## tetragonal KMgAs in P4/nmm
Boltzmann equation in r2SCAN results
off-diagonal fraction κOD/κL at 300 K (BTE, r2SCAN): 2 %
isotropic average of the lattice thermal conductivity at 300 K at the r2SCAN level: 4.47 W/m·K
ratio of maximum to minimum directional lattice thermal conductivity at 300 K from the Boltzmann transport equation with the r2SCAN functional: 3.07
smallest eigenvalue of the κL tensor at 300 K (r2SCAN-BTE): 1.88 W/m·K
⟨Γ/ω⟩ (phonon BTE, r2SCAN, 300 K): 1.4 %